According to r²SCAN ΔSCF on r²SCAN+rVV10 geometries, a C atom (bonded to 2 H, N and C; one of 6 alike) of intact adsorbed Ta(NtBu)(NEt2)3 on adsorbate-free Si(100) with buckled Si-Si dimers in a p(2×2) arrangement (surface concentration Γ = 0.42 nm⁻²) (remark: its lab check passed, but had no case like this; at best metastable, as a reacted form is lower) has a core-level C 1s binding energy (from the vacuum level of the adsorbate-free surface, calibrated to one measured line) of 290.55 eV.
According to PBEsol ΔSCF on r²SCAN+rVV10 geometries, a C atom (bonded to H and 2 C, and to 3 W of the surface) of intact adsorbed ZrCp(NMe2)3 on uncovered (110) face of tungsten (surface concentration Γ = 0.88 nm⁻²) (remark: its lab check passed, but had no case like this; partly dissociated, with a bond stretched by over 18%) has a core-level C 1s binding energy (from the Fermi level, calibrated to one measured line) of 284.84 eV.